Computed values

HSE06 predicts that a (10-10)-oriented rhombohedral Au3Sr surface (space group R-3m, No. 166) (12.1 Å film) has a calculated band gap of 0.00 eV.